| compound | symmetry | theory | mean distance from the Ru site to its 5 nearest neighbours [Å] |
|---|---|---|---|
| RuPt4Ni3Si4 | Pm, #6 | r²SCAN | 2.503 |